Computed values

Crystal; Space group; Functional; Volume [Å³/atom]
monoclinic BiGa2In8; C2/m; DFT-r2SCAN; 25.8
monoclinic CsNbSe4Sr; P21/m; r²SCAN+rVV10; 34.0
VW2Mo2; R-3m; DFT-r2SCAN; 15.3
triclinic C11H12N2O2; P-1; r²SCAN+rVV10; 8.6
monoclinic ErK2Se4Tb; P2/m; r²SCAN+rVV10; 28.3
NbIr2Cu; I4/mmm; DFT-r2SCAN; 14.5
tetragonal CdF10Sr4; I4/m; DFT-r2SCAN; 15.5
orthorhombic Ba2S3SeTi; Immm; r²SCAN+rVV10; 26.3